N diffusion along the coherent interface of Ir(111) with Ru(0001), matched at 1:1 surface cells, rotated by 0°, Ru strained by 0.5% and 0.5% by r²SCAN (remark: this method missed its lab check; an idealized interface) → segregation energy from its most stable site in bulk Ir (negative if bound) -0.74 eV
Sr-doped, O-deficient tetragonal Hf0.25Zr0.75O2 (P42/nmc) with Sr on 6.25% of cation sites and compensating vacancies on 3.12% of O sites, stress-free, Zr23Hf7Sr2O62 SQS supercell, one configuration by r²SCAN (remark: the same calculation in r2SCAN+rVV10 missed its lab check; the tetragonal cell is distorted, and is tetragonal only on average; nearer to cubic than to tetragonal) → energy relative to the polar Pca21 phase -23.9 meV per formula unit
beta-Si3N4 (P63/m), B on Si's site next to C on Si's site, net spin 1 μB at charge 0 and 0 μB at charge -1, in a metastable form at charge -1 by DD-r²SCAN (remark: the pair isn't bound at some charges) → transition level above valence band (0/-1) 2.28 eV, transition level below conduction band (0/-1) 4.67 eV
amorphous InGaZnO_x (In/Ga/Zn molar ratio 2/1/3), Zn atom (neighbours O at 1.91, 1.92 and 2.09 Å; H at 1.67 Å; nearest metal Zn at 2.69 Å; 1.67 Å from the defect) at interstitial H (charge -1; as H on metal; nearest metals Zn at 1.7 Å, Zn at 1.7 Å, Zn at 2.5 Å, Zn at 2.7 Å and In at 3.0 Å) by HSE06 on r²SCAN geometries (remark: such values missed their lab check; a learned potential made the glass; usually not the lowest form at this charge; includes a lasting rearrangement of the glass; the sign means little, as η is near 1) → quadrupole coupling C_Q of ⁶⁷Zn -25.8 MHz, field-gradient asymmetry η 0.93
bare GeO2 rutile (110), etch step *GeCl2 + HCl(g) → *GeCl2-Cl + H (on 1 O) (HCl splitting its H-Cl bond; once the site has reacted with 2 HCl), cell area 1.07 nm² by HSE06-D3(BJ)//r²SCAN+rVV10 (remark: sensitive to the slab's thickness) → calculated gap of the thin slab with its surface states (before the step) 3.41 eV, highest occupied level of the slab (before the step, relative to vacuum) -8.64 eV, lowest unoccupied level of the slab (before the step, relative to vacuum) -5.23 eV, calculated gap of the thin slab with its surface states (at the transition state) 3.31 eV
the reaction CH3CH(CH3)NC(CH)NCH(CH3)CH3* → CH3CH(CH3)NC(C)NCH(CH3)CH3* + H* on Co/Si-terminated CoSi2(110) by RPBE//rev-vdW-DF2 (remark: not checked against measurements) → reaction energy (each species adsorbed separately) -0.03 eV
amorphous InGaZnO_x (In/Ga/Zn molar ratio 10/1/1), O atom (bonded to 3 In; 2.98 Å from the defect) at an O vacancy holding two H (charge +2; as one H on metal and a hydroxyl; the missing O was bonded to 3 In and 1 Ga; nearest metals Ga at 1.8 Å, In at 2.2 Å, In at 2.5 Å, In at 2.8 Å and In at 3.6 Å) by r²SCAN (remark: such values missed their lab check; a learned potential made the glass; includes a lasting rearrangement of the glass) → quadrupole coupling C_Q of ¹⁷O 3.77 MHz, field-gradient asymmetry η 0.27
C_S + C_S (top–bottom nearest neighbors) in MoS2 (2H, free-standing monolayer) by rev-vdW-DF2 (remark: not checked against measurements) → formation energy when neutral (from graphite and α-S) 7.08 eV
monoclinic HfO2 (P2_1/c), Te_O defect, charge +1, spin 1/2, on the O site with 3 Hf at a mean 2.08 Å, about C1 symmetry, nucleus: Hf with 6 O at 2.02 to 2.26 Å and 1 Te at 2.93 Å, 2.93 Å from the atom with the most spin by HSE06 (remark: this charge is never the stable one; the isotropic part lacks core polarization) → principal ¹⁷⁷Hf hyperfine value (smallest in size) 10.8 MHz, principal ¹⁷⁷Hf hyperfine value (middle in size) 11.1 MHz, principal ¹⁷⁷Hf hyperfine value (largest in size) 16.3 MHz
TaN (P-6m2), free-standing 1.3 nm thick (0001) film, 9 atomic layers, both faces Ta-terminated, with 6.7 H atoms/nm² adsorbed in an ordered layer on the top face, 300 K, current along [11-20] by r²SCAN (remark: not checked against measurements; a slightly lower magnetic state may exist) → ballistic conductance per width (Fermi level shifted by -0.2 eV) 6.92 G₀/nm, ballistic conductance per width (Fermi level shifted by -0.1 eV) 5.92 G₀/nm, ballistic conductance per width (Fermi level shifted by +0.1 eV) 4.15 G₀/nm, ballistic conductance per width (Fermi level shifted by +0.2 eV) 3.93 G₀/nm
amorphous ternary oxide containing indium and zinc in a mole ratio of 5 to 1, O atom (bonded to 3 In at 2.04 to 2.14 Å), quenched structure 5, no defects by LAK on r²SCAN geometries (remark: such values missed their lab check; a learned potential made the glass) → quadrupole coupling C_Q of ¹⁷O 4.04 MHz
ZnTe, V_Zn-H_i associate, charge-state-specific ground-state geometry by r²SCAN (remark: not checked against measurements) → relaxation volume (charge -1, Fermi level at the valence band top) -7.8 Å³, relaxation volume (charge -1, Fermi level at the conduction band bottom) -24.0 Å³, slope of the formation energy with tensile biaxial strain in the (001) plane (charge -1, Fermi level at the valence band top) 22 meV/%, slope of the formation energy with tensile strain under uniaxial stress along [110] (charge -1, Fermi level at the valence band top, minimum over orientations) 5 meV/%, slope of the formation energy with tensile strain under uniaxial stress along [110] (charge -1, Fermi level at the valence band top, maximum over orientations) 17 meV/%
SiHI2 adsorbed on Si-terminated C54-TiSi2(111) precovered with 1.7 C6H6 per nm², 1.82 nm² cell by r²SCAN+rVV10//rev-vdW-DF2 (remark: the same calculation in rev-vdW-DF2 missed its lab check on clean surfaces; the clean surface's cell may differ in width) → change in adsorption energy from the clean surface (positive if weaker) -0.27 eV
sapphire (Al2O3), Hg_Al defect, charge 0, spin 1/2, about C1 symmetry, nucleus: O with 3 Al at 1.80 to 1.92 Å and 1 Hg at 2.09 Å, 2.83 Å from the atom with the most spin by DD-PBE0 on HSE06 geometries → isotropic ¹⁷O hyperfine coupling a -2.61 MHz, axial ¹⁷O hyperfine coupling b (A∥ = a + 2b) -7.02 MHz, quadrupole coupling eQVzz/h of ¹⁷O 2.50 MHz, net spin on the atom (in its Voronoi cell) 0.034 electrons
CH3OH adsorbed on CO-precovered Mo(110) with 7.1 CO per nm², supercell area of 1.12 nm² by rev-vdW-DF2 → shortest bond from adsorbate O to surface Mo 2.18 Å, longest C-H bond length within the adsorbate 1.10 Å, C-O bond length within the adsorbate 1.45 Å, O-H bond length within the adsorbate 1.00 Å
an As dangling bond (backed by two Ga) near the interface of Al2O3 on As-terminated GaAs(001), 0.7 Å into the GaAs from interface 1, the upper As-terminated (001) face of GaAs against Al2O3, total charge +1, reaction: As-H → bare As + H in a nearby bond by r²SCAN (remark: one path at one site in one model; a route with other bond changes is lower; the bonds that change differ from those named; not checked against measurements) → forward barrier 1.48 eV, reverse barrier 0.62 eV
bare Ni(111) surface, ordered monolayer of the phosphonic acid C11H25O3P (R-PO(OH)2 → RPO3H* + ½ H2, R = undecyl), molecular coverage 3.85 nm⁻², 1 per periodic cell by r²SCAN+rVV10 on rev-vdW-DF2 geometries (remark: not checked against measurements; uncertain by about 0.2 μB) → change in the ferromagnetic slab's spin moment on coating 0.2 μB per molecule
diamond(100)-(2×1), with one H on each dimer atom, after replacing 7.9 H per nm² by F, removal of one surface atom as CF(g), 1.01 nm² supercell by rev-vdW-DF2//r²SCAN+rVV10 (remark: not checked against measurements; an upper bound) → removal energy (at the easiest site found, with any ligands taken from the surface) 9.14 eV
amorphous InGaZnO_x (In/Ga/Zn molar ratio 3/2/1), O atom (bonded to 1 In, 2 Ga and 1 Zn; 3.04 Å from the defect) at an O vacancy with one H 2.8 Å away (charge -1; as H on metal; the missing O was bonded to 4 In; the metals nearest to the vacant site are In at 1.7 Å, In at 2.0 Å, In at 2.2 Å, In at 2.4 Å and Ga at 3.4 Å) by r²SCAN (remark: such values missed their lab check; a learned potential made the glass; it may ionize in a larger cell; metals trap two of the electrons, and in HSE06 such forms are almost never as stable as charge +1) → quadrupole coupling C_Q of ¹⁷O -2.87 MHz, field-gradient asymmetry η 0.71
amorphous Ga-Zn oxide (Ga:Zn = 1:1), O atom (neighbours Ga at 1.92 Å (which has 4 O), Ga at 1.93 Å (4 O), Zn at 2.08 Å (4 O), Ga at 2.18 Å (5 O)), defect-free, quenched sample 3, 1 eV broadening, energy scale calibrated to ZnO's measured peak by r²SCAN with half a core hole (remark: such values missed their lab check; a learned potential made the glass) → onset of the O K-edge absorption (where the cross-section reaches 0.25 Mb) 533.28 eV, centroid of the O K-edge absorption (over 528 to 548 eV) 538.66 eV, peak energy of the O K-edge absorption (1st of 2 peaks) 535.4 eV, peak energy of the O K-edge absorption (2nd of 2 peaks) 537.2 eV
α-cristobalite SiO2(101) surface with 4.9 single silanol groups per nm², band of the O-H stretch of hydrogen-bonded OH bonded to Si (the lower in wavenumber of 2 such; one mode per cell) at the reacting site after the step O-H* + SiMe3(OMe) → O-SiMe2(OMe)* + CH4, 1.6 nm² surface cell by GGA-PBEsol (remark: such values missed their lab check in r2SCAN+rVV10; the product may have lower forms) → harmonic wavenumber 3206 cm-1
cubic TaC (Fm-3m), isolated 1.79 nm thick (100) slab, at 300 K, for charge transport in the [001] direction in a slab of 8 atomic planes by RPBE on rescaled r²SCAN geometries (remark: not checked against measurements) → ballistic conductance per width 21.7 G₀/nm, ballistic conductance per cross-sectional area 0.935 ×10¹⁵ S/m², ratio to the bulk's ballistic conductance per area 1.01, ratio to the bulk's conductivity (at the same constant relaxation time) 0.836
GaSb, Be_Ga defect, charge -1, atom: Sb with 1 Be at 2.48 Å and 3 Ga at 2.65 Å, 2.5 Å from the defect by PBEsol ΔSCF on r²SCAN geometries (remark: such values missed their lab check, which had only other elements; one k-point can split like atoms by about 0.3 eV) → core-level Sb 3d binding-energy shift (relative to the perfect crystal) -0.33 eV
bare Ta(110), Ta atom (in Cl3Ta; bonded to 3 Cl, and to 4 Ta of the surface) of reacted TaCl5 (split into Cl3Ta (on Ta) and 2 × Cl (on Ta)), coverage 0.81 per nm² by r²SCAN ΔSCF on r²SCAN+rVV10 geometries (remark: not checked against measurements; other products may be lower; less sure for a transition metal in a compound) → core-level Ta 4f7/2 binding-energy shift (relative to Ta bonded to 5 Cl in gaseous TaCl5, after adding the adsorbate-free surface's work function) -6.07 eV, initial-state part of the Ta 4f7/2 shift (relative to Ta bonded to 5 Cl in gaseous TaCl5, after adding the adsorbate-free surface's work function) -2.75 eV, final-state (screening) part of the Ta 4f7/2 shift (relative to Ta bonded to 5 Cl in gaseous TaCl5, after adding the adsorbate-free surface's work function) -3.32 eV